Compound, System, Theory, Remark, Result
Si₃₂P₄O₇₄ model of phosphosilicate glass with one phosphorus atom per eight silicon atoms, "one Kr atom, at one cell's bottleneck, in a ring of 9 Si, 1 P and 10 O atoms, centred 1.37 Å from the nearest atom of the undisturbed glass, closest contact Kr to O 2.73 Å, at the transition state", r2SCAN+rVV10, the glass is a bond-switching model, Bader charge on Kr 0.02 e; maximum displacement d_max of any glass atom 1.99 Å; glass-network distortion energy ΔE_dist 0.97 eV
a-La₂Si₂O₇, "one Kr atom, at one cell's bottleneck, in a ring of 5 La, 1 Si and 6 O atoms, centred 1.79 Å from the nearest atom of the undisturbed glass, closest contact Kr to O 2.61 Å, at the transition state", r2SCAN+rVV10, a learned potential made the glass; bonds of the glass change; the energy may include a settling of the glass; a lower path may be missing, Bader charge on Kr 0.01 e; maximum displacement d_max of any glass atom 1.60 Å; glass-network distortion energy ΔE_dist 2.38 eV
amorphous Al3O3N, "one Kr atom, at one cell's lowest site, centred 1.56 Å from the nearest atom of the undisturbed glass, closest contact Kr to O 2.78 Å, at rest", r2SCAN+rVV10, a learned potential made the glass; bonds of the glass change, Bader charge on Kr -0.04 e; maximum displacement d_max of any glass atom 1.35 Å; glass-network distortion energy ΔE_dist 0.88 eV; residual network strain energy once the penetrant is removed 0.47 eV